Calculated properties

Ag9Cu (110) in #47, 4.6 Å slab
functional: r2SCAN+D3(BJ)-ATM
electronic density of states near the Fermi level (within about 0.2 eV): 0.265 states/eV per atom

Mo5Ag (100) in #12, 7.7 Å slab
functional: HISS
electronic density of states near the Fermi level (within about 0.2 eV): 0.534 states/eV per atom

SrCuGe in #187
functional: HSE
electronic density of states near the Fermi level (within about 0.2 eV): 0.481 states/eV per atom
average band velocity magnitude at EF: 6.029 10⁵ m/s

CaPt2GaSn (100) in #129, 8.5 Å slab
functional: GGA-PBEsol
electronic density of states near the Fermi level (within about 0.2 eV): 0.532 states/eV per atom

NbRh2Zn (100) in #139, 6.1 Å slab
functional: r2SCAN+D3(BJ)-ATM
electronic density of states near the Fermi level (within about 0.2 eV): 0.984 states/eV per atom

Pd7CuP2 in I4/mmm, (100) surface, 7.8 Å film
functional: r2SCAN+SOC
electronic density of states near the Fermi level (within about 0.2 eV): 0.496 states/eV per atom

Y5TeSe5 (100) in #12, 12.2 Å slab
functional: DFT-LDA
electronic density of states near the Fermi level (within about 0.2 eV): 0.552 states/eV per atom

RhCoPt2 in #166
functional: r²SCAN
electronic density of states near the Fermi level (within about 0.2 eV): 1.130 states/eV per atom
average band velocity magnitude at EF: 3.795 10⁵ m/s
spin polarisation of the electronic states near the Fermi level: -24.09 %
maximum site-projected spin moment: 2.156 μB

Ta2Pt4Ni3, thin film exposing the (001) face, around 8 Å in thickness, indices relative to the ordered structure's axes
functional: HSE
electronic density of states near the Fermi level (within about 0.2 eV): 0.647 states/eV per atom

zircon-type PrCrO4 (110), 5.1 Å slab
functional: GGA-PBEsol
electronic density of states near the Fermi level (within about 0.2 eV): 1.139 states/eV per atom
spin polarisation of the electronic states near the Fermi level: 100 %
maximum site-projected spin moment: 1.818 μB

Sc3Ru2Pt, (101) film, about 12 Å thick ({310} on the underlying cubic axes), with Co for the outermost Ru
functional: r²SCAN
electronic density of states near the Fermi level (within about 0.2 eV): 0.442 states/eV per atom
spin polarisation of the electronic states near the Fermi level: -5.13 %
maximum site-projected spin moment: 1.785 μB

B2 ScPt in Pm-3m, (110) surface, 9.2 Å film
functional: r2SCAN+SOC
electronic density of states near the Fermi level (within about 0.2 eV): 0.419 states/eV per atom

BaIrGeO6 (11-20) in #149, 10.2 Å slab
functional: GGA-PBEsol
remark: not the ground state; doubtful: the cell isn't fully relaxed
electronic density of states near the Fermi level (within about 0.2 eV): 0.297 states/eV per atom
spin polarisation of the electronic states near the Fermi level: -72.61 %
maximum site-projected spin moment: 1.057 μB

Ca6O5F (010) in #12, 10.1 Å slab
functional: r²SCAN
electronic density of states near the Fermi level (within about 0.2 eV): 0.182 states/eV per atom

Co2Ag2Cu, thin film exposing the (001) face, thickness t ≈ 11 Å (ordered-cell indices), In substitution at the outermost Ag sites
functional: GGA-PBEsol
electronic density of states near the Fermi level (within about 0.2 eV): 1.128 states/eV per atom
spin polarisation of the electronic states near the Fermi level: -65.59 %
maximum site-projected spin moment: 1.714 μB

Rh5Cu in P4/mmm, (101) surface, 7.8 Å film
functional: r²SCAN
electronic density of states near the Fermi level (within about 0.2 eV): 1.492 states/eV per atom

CoAuIn in P3m1, (11-20) surface, 4.4 Å film
functional: r²SCAN
electronic density of states near the Fermi level (within about 0.2 eV): 0.510 states/eV per atom
spin polarisation of the electronic states near the Fermi level: -10.03 %
maximum site-projected spin moment: 1.985 μB

USi2 (100) in #141, 7.7 Å slab
functional: BEEF-vdW
electronic density of states near the Fermi level (within about 0.2 eV): 2.529 states/eV per atom

V11Fe (001) in #71, 12.4 Å slab
functional: HSE
electronic density of states near the Fermi level (within about 0.2 eV): 0.857 states/eV per atom

TiPt3Si6 (11-20) in #156, 3.8 Å slab
functional: v2-sregTM
remark: doubtful: the average over energy may be far from the value at the Fermi level itself, and can even change the other way
electronic density of states near the Fermi level (within about 0.2 eV): 0.468 states/eV per atom

Co2ZnSi, thin film exposing the (110) face, thickness t ≈ 11 Å (ordered-cell indices), Fe substitution at the outermost Co sites
functional: HSE
electronic density of states near the Fermi level (within about 0.2 eV): 0.271 states/eV per atom
spin polarisation of the electronic states near the Fermi level: 10.46 %
maximum site-projected spin moment: 2.687 μB

CrAl3 (0001) in #194, 6.8 Å slab
functional: HSE
electronic density of states near the Fermi level (within about 0.2 eV): 0.311 states/eV per atom
spin polarisation of the electronic states near the Fermi level: -36.24 %
maximum site-projected spin moment: 3.702 μB

Hf2TiMoN2 (010) in #38, 14.9 Å slab
functional: r²SCAN
electronic density of states near the Fermi level (within about 0.2 eV): 0.591 states/eV per atom

Ti2Cr in #139
functional: TM
electronic density of states near the Fermi level (within about 0.2 eV): 1.679 states/eV per atom
average band velocity magnitude at EF: 2.423 10⁵ m/s